Simulation summary

crystal; system; functional; remark; initial-state O 1s binding-energy shift (relative to its element's mean in the defect-free film) [eV]; initial-state O 1s binding-energy shift (relative to the same atom without the defect) [eV]
amorphous InGaZnO4 of low density (5.53 g/cm³); "O atom (bonded to 4 In; 3.59 Å from the defect) at an O vacancy (charge 0; the missing O was bonded to 2 In and 1 Zn; nearest metals In at 1.6 Å, In at 1.9 Å, Zn at 3.4 Å, Zn at 3.4 Å and Zn at 3.5 Å)"; r²SCAN; "not checked against measurements; a learned potential made the glass; with the core hole its sign may differ"; -0.11; -0.02